First-principles data

Cd3SeTe2 in P3m1, neutral vacancy on the Te sublattice (VTe) (site 1 of 4), 36-atom supercell
functional: HSE06@PBE
calculated max. energy gap near EF: 1.050 eV
calculated occupied-unoccupied gap: 1.050 eV

ordered Hg0.2Zn0.8S in R3m
functional: Stillinger-Weber (force field)
frequency of the lowest Γ-point optical mode (negative values denote imaginary frequencies): 38.15 cm-1

Mn2ZnAl in P4/mmm, (110) surface, 7.7 Å film
functional: PBEsol
magnetization M: 1.33 μ_B/atom

CoNi3Si8 in Pmmm, Sb substituting for Si (SbSi) (next to 4 Ni), 1-in-16 replacement
functional: PBEsol
lattice parameter a: 3.842 Å
lattice parameter b: 5.448 Å
c: 7.661 Å
average nearest-neighbor distance at the 4-coordinate dopant site: 2.450 Å
ΔV_atom/V_atom: 4.480 %

NbSeSBr2 in C2/m, Sb substituting for S, 1 in 6
functional: HSE06@PBE
remark: doubtful
calculated max. energy gap near EF: 0.942 eV

MoGeSi in I4mm, W substituting for Mo (WMo), 20% W-doped
functional: PBE
density of states within about 0.4 eV of the Fermi energy: 0.192 states/eV per atom

ordered W0.5Mo0.5N in P3m1, O substituting for N (ON) (site 4 of 4), 25% O-doped
functional: PBEsol
density of states within about 0.4 eV of the Fermi energy: 0.502 states/eV per atom

BiYO2Te in I4mm, neutral Y self-interstitial (Y_{i}), 25-atom supercell, referenced to the pure elements
functional: r2SCAN+D3(BJ)-ATM
E_form: -0.08 eV

ordered Ge0.5Si0.5C in R3m, neutral Ge-on-C antisite defect (GeC) (next to 1 Ge and 3 Si), 28-atom supercell
functional: PBEsol
mean outward displacement of first-shell atoms from the defect site: 0.271 Å
maximum host-atom displacement: 0.274 Å

AgMnPO4 in P-1
functional: r²SCAN
largest local magnetic moment (spin contribution): 4.563 μ_B

Mg2PBr in R3m
functional: PBE
cell volume per atom: 28.3 Å^3/atom

Ce2Ni5Cu5 in Amm2
functional: SevenNet-0 (machine-learned potential)
formation energy from the elements: -0.26 eV per atom

Se3S5 in Cm
functional: rev-vdW-DF2
cell volume per atom: 22.1 Å^3/atom

(101)-oriented CoSn2 surface in I4/mcm, slab thickness = 4.1 Å
functional: r2SCAN+rVV10
surface energy σ: 1.05 J/m^2

W in Im-3m, (110) surface, 4.5 Å film
functional: PBE
work function Φ: 4.55 eV
experimental value: work function 5.3 eV (single crystal, (110) face, approximate consensus of macroscopic specimens)

YScIn2N4 in R-3m
functional: PBEsol
remark: without LO-TO splitting
maximum zone-center phonon frequency (no LO-TO splitting): 578 cm-1

HfZrTi2N4 in C2/m, neutral vacancy on the Hf sublattice (VHf), 32-atom supercell
functional: PBEsol
density of states within about 0.4 eV of the Fermi energy: 0.322 states/eV per atom

(100)-oriented LiSbF2Br2 surface in Pmn2_1, slab thickness = 5.9 Å
functional: LDA
remark: doubtful: it includes the strain energy of another functional's geometry
surface energy σ: 0.31 J/m^2

ScBi2AlO6 in R3
functional: PBE
elastic stiffness coefficient c13: 51.45 GPa
elastic stiffness coefficient c33: 155.3 GPa
elastic stiffness coefficient c44: 59.29 GPa

MoN in P63/mmc, Ru substituting for Mo (site 1 of 2), 1 in 16
functional: r²SCAN
remark: doubtful: it includes the strain energy of another functional's geometry
energy of substitution: 2.62 eV

(11-20)-oriented ordered AgCl0.5Br0.5 surface in R-3m, slab thickness = 8.1 Å
functional: revPBE
remark: doubtful: it includes the strain energy of another functional's geometry
surface energy σ: 0.11 J/m^2

WMoSi4 in Cmmm, (100) surface, 4.6 Å film
functional: PBE
work function Φ: 4.27 eV

TaVC in P3m1
functional: r²SCAN
calculated band-gap energy: 0.00 eV

(11-20)-oriented rhombohedral Al4C3 surface, slab thickness = 6.7 Å
functional: HSE06
electron affinity χ: 3.00 eV